DFT results

Crystal, Symmetry, Theory, Maximum local spin moment [Bohr magnetons], Magnitude of the largest atomic orbital magnetic moment [Bohr magnetons]
plutonium oxyfluoride, "P4/nmm, #129", PBEsol+SOC, 4.637, 2.546